DFT results

BaSr₃Se₃Te in Pmmm by HSE06 hybrid DFT (remark: doubtful: it includes the strain energy of another functional's geometry) => ΔH_mix relative to Ba₄Se₃Te (Pmmm) and Sr₄Se₃Te (Pmmm) 5.127 meV/atom